DFT results

Q: What does BEEF-vdW (Quantum ESPRESSO) give for oxygen on -2%-strained Pt_ML/Au(111)?
A: The O adsorption energy at 1/4 ML is -1.30 eV, the O adsorption energy from 1/4 to 1/2 ML is -0.603 eV, the O adsorption energy from 1/2 to 1 ML is 0.635 eV, the change in work function at 1/4 ML is -0.10 eV and the upright O vibration at 1/4 ML is 417 cm⁻¹.

Q: What does a tunnelling model on r2SCAN (our DFT code, unrelaxed) give for the Ga-doped a-Co0.50Si0.50/Si contact (sample 2, dopant on Si site 2 in plane 4, with 4 Si neighbors)?
A: The log10 of the contact resistivity in Ω cm² is -9.42.

Task: estimate the PET-MAD (a learned potential) result for a Σ5(210) grain boundary in Cu with a vacancy at the loose site.
Answer: segregation energy per defect -1.12 eV and excess volume 0.230 Å

Task: estimate the a tunnelling model on r2SCAN (VASP, relaxed) result for substitutional C on Si site 1 of plane 3, with 4 Si nearest neighbors, in wide sample 10 of an amorphous Ti0.50Si0.50 contact to Si.
Answer: log10 of the contact resistivity in Ω cm² -9.17

Q: What does LDA (CP2K, unrelaxed, basis: double-ζ polarised) give for the Ru(10-15) GB with O_i at site 1?
A: The specific resistance is 0.6782 fΩ m².

Q: What does DFT-r2SCAN give for a Σ3(112) grain boundary in Cu with C in hole 1?
A: The segregation energy per defect is -0.304 eV, the boundary energy is 0.367 J/m² and the excess volume is 0.412 Å.

Task: estimate the PET-MAD (a learned potential) result for an Ir Σ13(134) GB with Cl substituted for Ir at the open site.
Answer: segregation energy per defect -2.37 eV, boundary energy 0.683 J/m² and excess volume 0.853 Å

Q: What does DFT-r2SCAN give for the Sn_Si defect at film site 7 of Si/a-Ti0.50Si0.50 interface sample 15 (coordination environment: 7 Ti, 1 Si)?
A: The volume added by the dopant is 3.16 Å³, the energy left once the dopant is taken out is 0.0060 eV and the volume change left once the dopant is taken out, in size is 0.73 Å³.